DFT results

Q: What does PBE0-D3(BJ)/SMD//B3LYP-D4 with no outer waters and a literature proton hydration energy give for the aqueous half-reaction [Co(C2H8N2)(H2O)4]³⁺ + e⁻ ⇌ [Co(C2H8N2)(H2O)4]²⁺ (ligand, in any protonation state: ethylenediamine) (remark: the same calculation in ωB97M-V/SMD missed its lab check; the method's mean absolute error on like measurements is 0.38 V)?
A: The standard reduction potential E° versus the standard hydrogen electrode is 1.90 V.

Task: estimate the ωB97M-V//ωB97X-D3(BJ) result for the gas-phase dissociative ionization e⁻ + ScCl2(OEt) → ScCl(OEt) + Cl⁺ + 2 e⁻ (remark: not checked against measurements).
Answer: thermodynamic energy threshold E_thr at 0 K 18.22 eV

Q: What does r2SCAN give for yttrium-doped ZrO2 in the polar Pca2_1 phase, Y on 6.25% of cation sites with compensating V_O on 1.56% of O sites ((001) film at +2% biaxial strain, one quasi-random Zr30Y2O63 cell, uniform polarization reversal through the tetragonal structure) (remark: not checked against measurements; the tetragonal structure is no minimum here, so the path may pass by others)?
A: The activation barrier for ferroelectric switching is 31.9 meV per formula unit, the reaction energy of polarization switching, E_final − E_initial, without dopant rearrangement is 12.3 meV per formula unit and the ferroelectric polarization Ps along c, half of the total reversal 2P_s is 38.2 μC cm⁻².

Q: What does HSE06 ΔSCF on r2SCAN+rVV10 geometries give for an In atom (bonded to 3 Cl, and to 2 O of the surface) of intact adsorbed InCl3 on hydroxyl-terminated α-Al2O3(0001) at a bridging OH coverage of 15.3 nm⁻² (coverage 0.73 per nm²) (remark: its lab check passed, but had no case like this; its calibration, in a metal, may not carry over)?
A: The In 3d5/2 core ionization energy (relative to the vacuum level of the surface with no adsorbate, calibrated using one experimental peak) is 449.37 eV.

Task: estimate the r2SCAN ΔSCF on HSE06 geometries result for an Al atom (bonded to 3 O at 1.75 to 1.79 Å and 1 N at 1.85 Å; bonded to the added N; 3.7 Å into the amorphous Al2O3 from the interface) at an O vacancy with added N (charge -1; 2.6 Å into the amorphous Al2O3 from the interface) in a stack of a-Al2O3/a-InGaZnO4 stack (remark: atoms' shifts narrowly missed their lab check; one small model of the interface; includes a wider rearrangement of the stack; the frozen core made Al's shifts 12% off in test molecules).
Answer: ΔEB(Al 2p) relative to the same atom in the defect-free system -0.32 eV

Task: estimate the PBE0-D3(BJ) result for gaseous GaMe3(CO).
Answer: electric dipole moment 1.31 D, HOMO energy level -7.25 eV, calculated HOMO/LUMO gap, ΔEH-L 5.71 eV, ZPVE 298.2 kJ mol⁻¹, standard molar entropy S°_m(298 K) 429 J/(mol K) and strongest IR band position (harmonic) 2256 cm⁻¹

Task: estimate the harmonic transition-state theory on RPBE//rev-vdW-DF2 result for the reaction RuO3* → RuO2* + O* on Ru(0001) precovered with 3.9 C per nm² (1.02 nm² cell) (remark: the search may have missed a lower arrangement of the layer; any barrier to entering the layer is left out).
Answer: base-10 logarithm of the reaction probability per incident gas molecule at 300 °C, if not blocked by the layer 0.0

Q: What does r2SCAN give for layered hexagonal AlN with buckling suppressed by constraint (clamped to the wurtzite phase's (0001) plane at 0% biaxial strain) (remark: not checked against measurements)?
A: The lattice parameter a is 3.107 Å and the c lattice parameter is 4.405 Å.